{"formula": "Ba3K2S6", "sg": "Pmm2, no. 25", "xc": "PET-MAD, harmonic (on a structure that the potential relaxed and DFT didn't)", "MLIP-predicted lowest ω_opt(Γ) (< 0 if imaginary) [cm⁻¹]": 38, "ω_max(Γ) (MLIP, no LO-TO splitting) [cm⁻¹]": 463, "minimum phonon frequency over cell-doubling q-points with a machine-learned interatomic potential (negative values denote imaginary frequencies) [cm⁻¹]": 17, "imaginary soft-mode frequency from an ML potential (most negative value, 0 if none) [cm⁻¹]": 0, "phonon ω_max (MLIP) [cm⁻¹]": 463, "average vibrational frequency calculated with a machine-learned force field [cm⁻¹]": 149}
{"formula": "CuCsC2", "sg": "P42/mmc, no. 131", "xc": "DFT (r2SCAN)", "E_f [eV atom⁻¹]": 0.22}